Relaxed structures from a DFT study of a Ga vacancy near the interface of HfO2 on GaAs(110)

They can include metastable forms and reference structures, such as a clean host or a free molecule. Learned potentials proposed many of the starting structures, and made any amorphous part.

A periodic cell (As48Ga47H4Hf39O78, charge +1), relaxed in r2SCAN:
216
Lattice="11.3358 0 0 0 12.0234 0 -0.0142 0.5917 27.5038" pbc="T T T"
As 7.084 0.123 0.009
Ga 8.227 2.286 0.118
As 1.266 0.114 0.307
As 6.914 4.392 0.299
Ga 2.87 2.033 0.44
As 1.374 4.035 0.453
Ga 8.715 10.378 0.499
Ga 2.664 10.156 0.581
Ga 8.532 6.173 0.652
As 7.363 8.325 0.658
Ga 2.643 6.04 0.824
As 1.296 8.086 0.805
Ga 5.914 0.187 2.216
As 9.848 2.203 2.191
As 4.36 10.263 2.329
Ga 0.052 0.262 2.41
As 4.335 2.112 2.423
Ga 5.649 4.187 2.406
Ga 0.004 4.114 2.457
As 4.327 6.238 2.54
Ga 5.733 8.257 2.511
As 9.96 6.143 2.599
As 10.01 10.27 2.565
Ga 11.252 8.207 2.813
Ga 8.536 2.159 4.282
As 7.187 0.128 4.372
As 1.47 0.254 4.428
Ga 2.939 2.204 4.431
As 7.066 4.123 4.395
As 1.47 4.187 4.429
Ga 2.969 10.32 4.354
Ga 2.845 6.223 4.521
As 7.154 8.163 4.492
Ga 8.611 10.14 4.532
Ga 8.49 6.083 4.561
As 1.54 8.328 4.696
Ga 5.772 0.221 6.347
As 9.92 2.23 6.318
Ga 11.263 4.29 6.343
Ga 0.047 0.295 6.446
Ga 5.723 4.156 6.434
As 10.004 6.358 6.4
As 4.343 10.283 6.365
As 4.301 2.186 6.462
As 4.333 6.232 6.473
Ga 5.734 8.274 6.463
As 10.178 10.183 6.55
As 0.762 8.592 7.073
Ga 2.608 10.195 8.087
Ga 8.529 2.183 8.336
As 1.398 4.199 8.345
Ga 8.55 6.169 8.309
As 7.173 12.157 8.342
As 7.108 4.18 8.446
As 1.421 0.277 8.47
Ga 2.884 2.206 8.454
Ga 3.093 5.87 8.493
As 7.134 8.191 8.458
Ga 8.613 10.144 8.463
Ga 5.607 12.096 10.243
As 9.979 2.204 10.32
As 4.021 10.136 10.252
Ga 5.658 4.144 10.428
Ga 0.094 4.183 10.394
As 9.895 6.113 10.396
Ga 5.629 8.279 10.39
As 4.256 2.135 10.465
As 10.03 10.191 10.493
Ga 0.077 12.249 10.542
As 4.276 6.218 10.554
Ga 11.13 8.1 10.883
As 7.231 12.149 12.137
Ga 8.477 2.245 12.22
Ga 8.355 6.216 12.346
As 1.525 4.138 12.356
As 7.027 4.18 12.437
As 6.998 8.24 12.409
Ga 2.758 10.22 12.414
Ga 8.555 10.124 12.509
Ga 2.933 2.106 12.578
As 1.479 8.11 12.615
As 1.373 12.226 12.648
Ga 2.958 6.098 12.681
Ga 5.685 12.085 13.923
As 9.984 2.32 14.183
Ga 11.297 4.485 14.155
As 9.645 6.239 14.394
As 4.148 10.222 14.361
Ga 5.694 4.158 14.537
Ga 5.644 8.249 14.485
Ga 11.15 8.19 14.458
As 4.362 2.052 14.554
Ga 11.114 12.23 14.642
As 4.302 6.183 14.747
As 9.775 10.195 14.68
H 8.938 2.38 15.274
O 1.132 5.074 15.421
O 6.491 11.675 15.583
H 6.616 8.463 15.685
O 7.017 4.13 15.958
O 0.389 8.022 16.328
O 0.074 0.728 16.515
Hf 4.359 11.932 16.61
Hf 8.32 5.629 16.747
Hf 1.557 6.252 16.84
O 8.654 7.894 17.219
O 9.066 3.831 17.303
O 6.518 6.306 17.435
Hf 10.231 9.07 17.359
Hf 7.228 11.62 17.382
O 3.079 1.197 17.467
O 5.846 1.2 17.454
O 2.727 10.756 17.474
Hf 6.918 2.872 17.625
O 3.229 7.492 17.636
O 8.52 1.323 17.69
Hf 10.382 2.342 17.665
O 2.884 4.918 17.706
O 5.364 10.513 17.754
O 8.977 10.67 17.813
O 5.086 3.788 17.857
Hf 4.632 5.946 18.032
O 0.225 5.539 18.057
Hf 1.29 12.196 18.067
O 1.077 2.469 18.211
Hf 3.204 3.023 18.395
Hf 3.701 9.302 18.483
O 0.066 10.424 18.686
O 8.708 5.956 18.754
Hf 7.411 7.578 18.945
O 10.803 0.937 19.142
O 10.618 7.947 19.072
O 5.273 7.767 19.241
O 7.238 11.798 19.488
Hf 9.314 11.7 19.617
O 7.154 3.227 19.663
O 10.413 3.467 19.682
Hf 10.542 5.939 19.658
O 2.152 9.079 19.872
O 7.697 9.29 19.881
O 1.932 0.681 19.99
O 4.342 2.148 20.047
O 4.918 5.236 19.989
O 2.248 3.758 20.062
O 4.21 10.37 20.22
Hf 0.162 9.161 20.392
Hf 0.718 2.416 20.451
Hf 6.28 10.484 20.663
O 7.247 6.834 20.842
Hf 8.773 3.398 20.942
O 8.926 1.254 20.986
Hf 5.528 3.456 20.979
O 0.668 6.397 21.052
O 10.129 10.608 21.101
O 9.408 5.289 21.24
Hf 3.491 0.595 21.253
Hf 5.256 6.795 21.285
O 3.285 7.072 21.46
Hf 2.258 5.171 21.573
O 5.426 12.111 21.622
O 10.048 8.046 21.707
Hf 3.126 9.168 21.75
O 5.292 8.829 21.89
O 0.164 1.285 22.099
O 0.883 3.703 22.126
O 7.217 4.343 22.127
O 1.141 8.928 22.25
O 4.109 4.292 22.254
O 7.538 10.857 22.351
O 2.892 1.876 22.593
Hf 8.183 6.268 22.593
O 3.062 11.063 22.58
O 5.932 2.321 22.72
Hf 9.201 9.58 22.765
Hf 9.668 0.896 22.879
O 9.323 2.993 22.865
Hf 0.207 7.257 23.089
O 5.873 6.509 23.2
O 1.777 5.896 23.398
O 7.747 8.27 23.357
Hf 6.261 12.278 23.416
O 9.999 6.057 23.628
Hf 0.944 2.425 23.762
O 10.041 11.145 23.818
Hf 5.808 8.654 23.928
Hf 4.226 3.05 23.975
Hf 7.6 3.188 24.022
O 3.534 8.818 23.955
O 7.913 1.141 24.062
O 10.259 8.603 24.214
O 5.539 10.607 24.314
O 4.592 0.963 24.501
O 7.815 5.331 24.492
O 10.714 1.454 24.63
Hf 3.419 11.39 24.57
O 1.721 12.442 24.676
O 4.009 5.052 24.803
O 2.427 3.22 24.851
O 0.186 4.231 24.918
O 5.923 3.538 25.03
Hf 5.822 5.69 25.216
O 0.897 7.282 25.199
Hf 2.038 5.259 25.311
Hf 9.817 5.096 25.39
O 0.97 9.873 25.379
Hf 11.308 11.678 25.416
O 5.686 7.631 25.581
Hf 2.574 8.542 25.686
O 8.818 3.378 25.796
Hf 10.746 8.581 26.117
O 3.428 10.318 26.326
O 3.128 6.78 26.452
O 9.758 6.782 26.587
O 10.021 10.438 26.623
H 3.911 2.606 26.791
H 6.452 8.888 26.963

A periodic cell (As48Ga47H4Hf39O78, charge +1), relaxed in r2SCAN:
216
Lattice="11.3358 0 0 0 12.0234 0 -0.0142 0.5917 27.5038" pbc="T T T"
Ga 8.185 2.27 0.067
As 1.238 0.111 0.288
As 6.846 4.354 0.251
Ga 2.82 2.04 0.419
As 1.317 4.026 0.433
Ga 8.646 10.384 0.421
Ga 8.445 6.144 0.573
As 7.303 8.315 0.612
Ga 2.578 10.122 0.59
Ga 2.54 6.053 0.826
As 1.188 8.09 0.917
Ga 5.877 0.226 2.16
As 9.783 2.165 2.181
Ga 11.307 0.215 2.344
As 4.353 10.248 2.291
As 4.287 2.119 2.397
Ga 11.258 4.083 2.4
Ga 5.661 4.154 2.385
As 9.885 6.11 2.489
As 4.324 6.227 2.459
Ga 5.735 8.245 2.507
As 9.901 10.26 2.485
Ga 11.089 8.186 3.002
As 7.056 0.189 4.34
Ga 8.52 2.152 4.302
As 1.406 0.221 4.387
Ga 2.956 2.155 4.442
As 1.433 4.128 4.377
As 7.045 4.118 4.412
Ga 8.44 6.096 4.426
Ga 8.474 10.26 4.429
Ga 3.196 10.631 4.377
Ga 3.13 5.836 4.505
As 7.138 8.19 4.469
As 0.147 8.149 5.614
As 9.968 2.165 6.315
As 9.986 6.245 6.315
As 10.014 10.087 6.329
Ga 5.712 0.168 6.389
Ga 0.07 4.191 6.412
Ga 5.719 8.199 6.434
As 4.281 2.161 6.49
Ga 5.702 4.155 6.464
As 4.253 10.175 6.487
Ga 0.066 12.16 6.46
As 4.282 6.203 6.566
Ga 8.559 2.17 8.337
As 7.217 12.129 8.323
As 1.491 4.202 8.391
As 7.179 4.211 8.412
Ga 8.604 6.26 8.441
As 1.327 8.174 8.431
Ga 2.849 2.159 8.486
As 7.106 8.197 8.454
Ga 2.771 10.112 8.521
Ga 8.658 10.087 8.469
As 1.437 12.178 8.493
Ga 2.805 6.28 8.585
As 9.997 2.199 10.328
Ga 5.742 12.162 10.32
As 4.307 2.145 10.448
Ga 0.079 4.199 10.367
Ga 5.685 4.188 10.421
As 4.297 6.199 10.53
As 9.985 6.198 10.451
Ga 0.173 8.139 10.546
Ga 5.67 8.229 10.47
As 10.05 10.128 10.508
As 4.24 10.216 10.463
Ga 0.035 12.198 10.539
As 7.309 12.182 12.207
Ga 8.522 2.275 12.253
As 1.559 4.167 12.32
Ga 8.416 6.211 12.347
As 7.06 4.191 12.429
As 7.059 8.228 12.454
Ga 8.6 10.121 12.486
Ga 2.775 10.206 12.502
Ga 2.95 2.125 12.561
As 1.501 8.109 12.613
As 1.397 12.228 12.623
Ga 3.009 6.141 12.673
Ga 5.695 12.103 13.931
Ga 0.021 4.498 14.143
As 10.049 2.34 14.195
As 9.695 6.237 14.401
Ga 11.202 8.196 14.43
As 4.186 10.231 14.417
Ga 5.715 4.161 14.518
Ga 5.68 8.249 14.511
As 4.363 2.066 14.554
Ga 11.147 12.228 14.622
As 9.816 10.194 14.669
As 4.338 6.182 14.766
H 8.999 2.398 15.286
O 1.188 5.074 15.417
O 6.511 11.699 15.592
H 6.64 8.483 15.719
O 7.036 4.132 15.951
O 0.409 8.028 16.333
O 0.087 0.73 16.513
Hf 4.374 11.948 16.618
Hf 8.337 5.627 16.731
Hf 1.565 6.267 16.832
O 8.668 7.9 17.208
O 9.075 3.835 17.306
Hf 10.244 9.075 17.335
O 6.535 6.311 17.43
Hf 7.24 11.629 17.382
O 3.084 1.209 17.468
O 5.856 1.21 17.467
O 2.732 10.769 17.477
Hf 10.393 2.344 17.64
Hf 6.926 2.881 17.616
O 3.237 7.506 17.628
O 8.534 1.327 17.687
O 2.888 4.933 17.716
O 5.093 3.797 17.85
O 5.375 10.528 17.776
O 8.982 10.67 17.809
O 0.227 5.542 18.042
Hf 4.638 5.957 18
Hf 1.3 12.208 18.06
O 1.084 2.482 18.207
Hf 3.208 3.039 18.387
Hf 3.702 9.314 18.474
O 8.717 5.963 18.745
O 0.061 10.437 18.688
Hf 7.427 7.584 18.923
O 10.813 0.953 19.134
O 10.622 7.95 19.063
O 5.279 7.777 19.232
O 7.257 11.81 19.493
Hf 10.547 5.939 19.642
Hf 9.333 11.704 19.598
O 7.154 3.235 19.656
O 10.42 3.48 19.678
O 2.148 9.08 19.867
O 7.693 9.29 19.88
O 1.931 0.686 19.991
O 4.338 2.154 20.047
O 4.907 5.244 19.982
O 2.249 3.769 20.06
O 4.197 10.381 20.217
Hf 0.72 2.425 20.438
Hf 0.157 9.166 20.379
Hf 6.276 10.495 20.637
O 7.248 6.837 20.826
Hf 8.776 3.401 20.923
O 8.932 1.262 20.974
Hf 5.524 3.47 20.963
O 0.663 6.404 21.051
O 10.122 10.612 21.095
Hf 3.488 0.598 21.247
O 9.404 5.293 21.229
Hf 5.254 6.818 21.247
O 3.282 7.08 21.465
Hf 2.257 5.18 21.567
O 5.423 12.113 21.614
O 10.036 8.048 21.701
Hf 3.114 9.177 21.74
O 5.277 8.844 21.889
O 0.16 1.291 22.089
O 0.884 3.71 22.124
O 7.211 4.342 22.112
O 1.13 8.938 22.247
O 4.097 4.282 22.251
O 7.522 10.85 22.347
O 2.878 1.874 22.592
Hf 8.176 6.268 22.571
O 3.063 11.068 22.581
O 5.924 2.319 22.71
Hf 9.187 9.582 22.749
Hf 9.662 0.903 22.861
O 9.315 2.998 22.857
Hf 0.193 7.266 23.079
O 5.862 6.512 23.173
O 1.768 5.911 23.396
O 7.738 8.268 23.355
Hf 6.252 12.27 23.406
O 9.989 6.059 23.614
Hf 0.939 2.423 23.746
O 10.039 11.147 23.796
Hf 5.804 8.655 23.912
O 7.904 1.139 24.047
Hf 4.206 3.042 23.959
Hf 7.574 3.184 23.985
O 3.507 8.843 23.968
O 10.244 8.609 24.208
O 5.536 10.603 24.326
O 4.578 0.954 24.49
O 7.803 5.321 24.471
O 10.709 1.453 24.621
Hf 3.419 11.371 24.573
O 1.711 12.411 24.674
O 3.982 5.059 24.794
O 2.415 3.213 24.853
O 0.175 4.225 24.899
O 5.902 3.54 25.008
Hf 5.8 5.688 25.169
O 0.867 7.278 25.211
Hf 2.014 5.258 25.296
Hf 9.8 5.085 25.361
O 0.942 9.854 25.424
Hf 11.287 11.672 25.394
O 5.645 7.621 25.56
Hf 2.552 8.538 25.687
O 8.798 3.37 25.781
Hf 10.71 8.575 26.115
O 3.393 10.305 26.355
O 3.078 6.78 26.478
O 9.706 6.769 26.555
O 9.964 10.439 26.58
H 3.884 2.611 26.795
H 6.34 8.874 26.958
As 6.995 0.722 27.448

A periodic cell (As48Ga47H4Hf39O78, charge +1), relaxed in r2SCAN:
216
Lattice="11.3358 0 0 0 12.0234 0 -0.0142 0.5917 27.5038" pbc="T T T"
As 7.063 0.105 0.032
Ga 8.205 2.278 0.123
As 1.249 0.1 0.319
As 6.895 4.384 0.309
Ga 2.842 2.027 0.442
As 1.347 4.028 0.457
Ga 8.702 10.353 0.508
Ga 2.65 10.14 0.597
Ga 8.52 6.161 0.669
As 7.338 8.308 0.675
Ga 2.619 6.032 0.822
As 1.27 8.08 0.801
Ga 5.848 0.17 2.216
As 9.828 2.181 2.2
Ga 0.024 0.222 2.42
As 4.301 2.122 2.438
Ga 5.651 4.181 2.432
As 4.302 10.232 2.4
Ga 11.321 4.094 2.473
As 4.299 6.225 2.546
Ga 5.705 8.236 2.527
As 9.952 6.134 2.62
As 9.973 10.242 2.59
Ga 11.267 8.184 2.843
Ga 8.527 2.151 4.296
As 1.444 0.221 4.438
As 7.105 0.167 4.358
Ga 2.907 2.174 4.448
As 7.079 4.147 4.426
As 1.456 4.183 4.441
Ga 2.847 10.197 4.428
Ga 2.812 6.243 4.526
As 7.131 8.174 4.505
Ga 8.536 10.186 4.55
Ga 8.526 6.114 4.62
As 1.389 8.258 4.851
As 9.928 2.203 6.327
Ga 0.006 0.154 6.439
Ga 5.708 0.178 6.358
Ga 5.69 4.146 6.435
Ga 11.289 4.261 6.39
As 4.286 10.233 6.418
As 4.268 2.175 6.469
As 4.297 6.19 6.481
As 10.081 6.412 6.457
Ga 5.692 8.211 6.469
As 10.046 10.114 6.479
As 1.369 8.234 8.216
Ga 8.526 2.176 8.333
As 1.446 4.218 8.347
Ga 8.563 6.154 8.335
As 7.141 12.181 8.329
As 7.092 4.182 8.432
Ga 2.826 6.241 8.437
Ga 8.585 10.149 8.449
Ga 2.821 10.192 8.388
As 1.419 0.199 8.468
Ga 2.837 2.182 8.456
As 7.121 8.186 8.454
As 9.979 2.213 10.315
Ga 0.071 4.209 10.347
Ga 5.681 12.173 10.306
Ga 5.621 4.188 10.402
As 9.922 6.176 10.389
Ga 0.035 8.141 10.38
Ga 5.655 8.234 10.417
As 4.187 10.207 10.434
As 4.246 2.159 10.454
As 4.24 6.235 10.477
As 9.996 10.174 10.473
Ga 0.035 12.214 10.52
Ga 8.487 2.284 12.226
As 7.271 12.182 12.181
As 1.529 4.177 12.309
Ga 8.398 6.221 12.326
As 7.021 4.212 12.405
As 7.024 8.232 12.429
As 1.432 8.126 12.47
Ga 8.573 10.121 12.491
Ga 2.729 10.206 12.466
Ga 2.92 2.133 12.568
Ga 2.959 6.163 12.611
As 1.367 12.241 12.626
Ga 5.674 12.09 13.927
Ga -0.005 4.495 14.133
As 10.005 2.345 14.178
As 9.665 6.235 14.384
Ga 11.167 8.187 14.385
As 4.149 10.223 14.389
As 4.361 2.07 14.541
Ga 5.696 4.177 14.516
Ga 5.641 8.245 14.491
Ga 11.122 12.243 14.624
As 4.286 6.195 14.708
As 9.801 10.197 14.656
H 8.97 2.412 15.281
O 1.157 5.073 15.411
O 6.478 11.676 15.589
H 6.608 8.47 15.694
O 7.014 4.146 15.945
O 0.393 8.025 16.29
O 0.074 0.737 16.506
Hf 4.366 11.938 16.62
Hf 8.323 5.638 16.736
Hf 1.556 6.264 16.825
O 8.659 7.896 17.207
O 9.057 3.837 17.302
Hf 10.241 9.068 17.333
O 6.52 6.314 17.431
Hf 7.236 11.632 17.38
O 3.077 1.208 17.458
O 5.849 1.211 17.457
O 2.728 10.765 17.479
Hf 6.918 2.885 17.617
O 3.234 7.499 17.625
O 8.522 1.329 17.675
Hf 10.381 2.349 17.653
O 2.885 4.929 17.702
O 5.367 10.525 17.771
O 8.98 10.668 17.798
O 5.087 3.798 17.853
O 0.22 5.542 18.037
Hf 4.633 5.953 18.03
Hf 1.29 12.206 18.058
O 1.076 2.476 18.206
Hf 3.201 3.034 18.388
Hf 3.7 9.307 18.481
O 8.709 5.963 18.748
O 0.059 10.429 18.682
Hf 7.415 7.583 18.938
O 10.803 0.943 19.131
O 10.627 7.945 19.055
O 5.273 7.773 19.24
O 7.251 11.801 19.484
Hf 10.543 5.935 19.645
Hf 9.327 11.692 19.606
O 7.152 3.23 19.659
O 10.413 3.472 19.676
O 2.15 9.078 19.869
O 7.7 9.292 19.881
O 1.93 0.686 19.985
O 4.336 2.153 20.043
O 4.912 5.241 19.988
O 2.243 3.763 20.057
O 4.202 10.375 20.222
Hf 0.715 2.418 20.446
Hf 0.16 9.157 20.382
Hf 6.278 10.49 20.65
O 7.246 6.835 20.836
Hf 8.771 3.396 20.937
O 8.933 1.253 20.978
Hf 5.525 3.459 20.974
O 0.664 6.396 21.046
O 10.13 10.605 21.097
Hf 3.487 0.595 21.248
O 9.405 5.289 21.233
Hf 5.255 6.803 21.278
O 3.283 7.074 21.462
Hf 2.256 5.172 21.571
O 5.425 12.115 21.613
O 10.042 8.042 21.7
Hf 3.12 9.171 21.749
O 5.287 8.834 21.889
O 0.161 1.284 22.095
O 0.882 3.702 22.125
O 7.215 4.342 22.124
O 1.136 8.926 22.245
O 4.103 4.287 22.251
O 7.532 10.855 22.345
O 2.887 1.874 22.591
Hf 8.18 6.265 22.586
O 3.06 11.065 22.58
O 5.927 2.321 22.717
Hf 9.194 9.578 22.757
Hf 9.664 0.894 22.873
O 9.316 2.991 22.863
Hf 0.198 7.255 23.084
O 5.867 6.508 23.196
O 1.77 5.895 23.396
O 7.741 8.268 23.352
Hf 6.256 12.275 23.41
O 9.992 6.053 23.628
Hf 0.94 2.421 23.758
O 10.033 11.143 23.814
Hf 5.804 8.654 23.925
Hf 4.219 3.047 23.97
Hf 7.591 3.185 24.017
O 3.525 8.826 23.959
O 7.906 1.138 24.059
O 10.249 8.6 24.209
O 5.537 10.607 24.315
O 4.587 0.96 24.498
O 7.808 5.328 24.49
O 10.709 1.45 24.627
Hf 3.415 11.385 24.573
O 1.714 12.434 24.679
O 4 5.051 24.8
O 2.421 3.217 24.85
O 0.177 4.227 24.918
O 5.914 3.537 25.028
Hf 5.815 5.689 25.207
O 0.884 7.278 25.198
Hf 2.028 5.256 25.307
Hf 9.807 5.091 25.392
O 0.956 9.868 25.381
Hf 11.298 11.674 25.416
O 5.678 7.628 25.578
Hf 2.56 8.541 25.687
O 8.803 3.375 25.803
Hf 10.73 8.574 26.113
O 3.415 10.316 26.335
O 3.112 6.776 26.452
O 9.742 6.775 26.596
O 10.002 10.432 26.622
H 3.893 2.592 26.802
H 6.44 8.858 26.971

A periodic cell (As48Ga47H4Hf39O78, charge +2, net moment 1 μB), relaxed in r2SCAN:
216
Lattice="11.3358 0 0 0 12.0234 0 -0.0142 0.5917 27.5038" pbc="T T T"
As 7.064 0.098 0.036
Ga 8.195 2.276 0.102
As 1.25 0.099 0.318
As 6.889 4.38 0.301
Ga 2.843 2.017 0.434
As 1.361 4.022 0.465
Ga 8.704 10.345 0.492
Ga 8.513 6.157 0.641
Ga 2.651 10.138 0.586
As 7.334 8.305 0.665
Ga 2.623 6.032 0.813
As 1.278 8.079 0.789
Ga 5.846 0.159 2.212
As 9.82 2.174 2.191
Ga 0.025 0.221 2.415
As 4.311 2.116 2.436
Ga 5.646 4.179 2.412
As 4.291 10.23 2.401
Ga 11.315 4.078 2.46
As 4.303 6.225 2.541
Ga 5.699 8.241 2.51
As 9.966 6.14 2.579
As 9.971 10.244 2.58
Ga 11.276 8.193 2.809
Ga 8.524 2.154 4.282
As 1.441 0.216 4.438
As 7.103 0.172 4.362
Ga 2.921 2.159 4.442
As 1.481 4.171 4.409
As 7.073 4.152 4.423
Ga 2.825 10.182 4.43
Ga 2.812 6.249 4.511
Ga 8.474 6.158 4.494
As 7.114 8.208 4.5
Ga 8.548 10.202 4.544
As 1.354 8.233 4.83
As 9.918 2.186 6.327
Ga 0.011 0.143 6.443
Ga 5.699 0.175 6.361
Ga 0.054 4.168 6.386
Ga 5.684 4.168 6.436
As 4.265 10.23 6.424
As 4.277 2.183 6.471
As 9.919 6.148 6.461
As 4.281 6.203 6.481
Ga 5.678 8.216 6.468
As 10.05 10.102 6.483
As 1.325 8.221 8.247
Ga 8.525 2.187 8.345
As 7.136 12.197 8.334
As 1.469 4.213 8.373
As 7.095 4.202 8.434
Ga 2.822 6.256 8.448
Ga 2.797 10.177 8.397
As 1.418 0.201 8.474
Ga 2.852 2.175 8.464
Ga 8.515 6.218 8.465
As 7.104 8.233 8.46
Ga 8.595 10.182 8.455
As 9.977 2.218 10.321
Ga 5.679 12.176 10.316
Ga 0.069 4.206 10.355
Ga 5.618 4.199 10.42
As 9.939 6.192 10.437
Ga 0.052 8.16 10.421
Ga 5.649 8.248 10.435
As 4.178 10.216 10.437
As 4.255 2.167 10.46
As 4.239 6.247 10.479
As 9.995 10.188 10.483
Ga 0.04 12.22 10.531
Ga 8.491 2.289 12.239
As 7.276 12.19 12.18
As 1.534 4.186 12.308
As 7.024 4.218 12.41
Ga 8.395 6.226 12.356
As 7.029 8.243 12.436
As 1.438 8.134 12.495
Ga 8.577 10.129 12.508
Ga 2.731 10.213 12.475
Ga 2.921 2.14 12.577
Ga 2.966 6.166 12.62
As 1.369 12.249 12.634
Ga 5.681 12.077 13.933
Ga 0.005 4.508 14.139
As 10.012 2.359 14.181
As 9.672 6.242 14.398
Ga 11.172 8.192 14.402
As 4.154 10.223 14.391
As 4.379 2.074 14.529
Ga 5.704 4.176 14.528
Ga 5.648 8.25 14.5
Ga 11.118 12.254 14.635
As 4.304 6.197 14.698
As 9.806 10.205 14.657
H 8.978 2.434 15.283
O 1.183 5.106 15.391
O 6.486 11.675 15.588
H 6.613 8.478 15.702
O 7.018 4.145 15.944
O 0.396 8.035 16.294
O 0.073 0.741 16.506
Hf 4.369 11.936 16.628
Hf 8.325 5.642 16.746
Hf 1.553 6.27 16.837
O 8.66 7.896 17.208
O 9.05 3.838 17.311
Hf 10.242 9.068 17.344
O 3.075 1.214 17.443
O 6.519 6.314 17.43
Hf 7.242 11.634 17.383
O 5.849 1.21 17.455
O 2.733 10.768 17.48
Hf 6.919 2.885 17.619
O 3.235 7.498 17.619
O 8.522 1.331 17.672
Hf 10.38 2.354 17.663
O 2.883 4.93 17.701
O 5.085 3.799 17.847
O 5.37 10.525 17.773
O 8.984 10.67 17.797
O 0.202 5.533 18.021
Hf 4.634 5.95 18.033
Hf 1.29 12.208 18.058
O 1.076 2.476 18.205
Hf 3.2 3.034 18.387
Hf 3.7 9.305 18.483
O 0.062 10.429 18.683
O 8.707 5.967 18.753
Hf 7.413 7.587 18.941
O 10.804 0.943 19.132
O 10.635 7.942 19.053
O 5.271 7.774 19.239
O 7.253 11.802 19.483
Hf 10.544 5.93 19.645
Hf 9.328 11.692 19.61
O 7.152 3.228 19.658
O 10.415 3.471 19.676
O 2.152 9.074 19.867
O 7.704 9.294 19.88
O 1.933 0.686 19.982
O 4.335 2.152 20.039
O 4.912 5.24 19.987
O 2.241 3.764 20.055
O 4.201 10.377 20.221
Hf 0.717 2.415 20.449
Hf 0.163 9.156 20.383
Hf 6.277 10.491 20.649
O 7.244 6.836 20.835
Hf 8.771 3.395 20.936
O 8.934 1.253 20.979
Hf 5.524 3.456 20.971
O 0.666 6.392 21.042
O 10.133 10.604 21.097
Hf 3.49 0.592 21.246
O 9.406 5.287 21.23
Hf 5.253 6.802 21.278
O 3.283 7.072 21.462
Hf 2.259 5.17 21.569
O 5.428 12.117 21.611
O 10.043 8.041 21.696
Hf 3.122 9.17 21.748
O 5.289 8.833 21.886
O 0.163 1.282 22.097
O 0.886 3.699 22.128
O 7.214 4.342 22.12
O 4.104 4.285 22.249
O 1.138 8.925 22.245
O 7.532 10.854 22.344
O 2.89 1.87 22.592
Hf 8.181 6.264 22.583
O 3.062 11.065 22.581
O 5.93 2.321 22.717
Hf 9.194 9.578 22.752
Hf 9.664 0.897 22.875
O 9.316 2.992 22.864
Hf 0.199 7.252 23.076
O 5.867 6.508 23.194
O 7.744 8.266 23.349
O 1.77 5.894 23.394
Hf 6.258 12.274 23.408
O 9.994 6.05 23.623
Hf 0.944 2.416 23.759
O 10.035 11.141 23.812
Hf 5.808 8.656 23.922
Hf 4.218 3.046 23.967
Hf 7.583 3.184 24.008
O 3.529 8.823 23.953
O 7.906 1.138 24.061
O 10.25 8.598 24.203
O 5.538 10.607 24.316
O 4.591 0.961 24.5
O 7.808 5.324 24.485
O 10.71 1.45 24.629
Hf 3.419 11.388 24.571
O 1.715 12.433 24.682
O 3.997 5.052 24.792
O 2.424 3.213 24.857
O 0.18 4.226 24.924
O 5.912 3.538 25.028
Hf 5.811 5.691 25.195
O 0.885 7.275 25.196
Hf 2.028 5.255 25.3
Hf 9.805 5.087 25.381
O 0.958 9.864 25.377
Hf 11.298 11.671 25.407
O 5.679 7.63 25.575
Hf 2.565 8.539 25.676
O 8.8 3.372 25.803
Hf 10.734 8.569 26.101
O 3.417 10.313 26.333
O 3.113 6.773 26.451
O 9.741 6.769 26.588
O 10.004 10.427 26.62
H 3.91 2.581 26.811
H 6.432 8.853 26.963
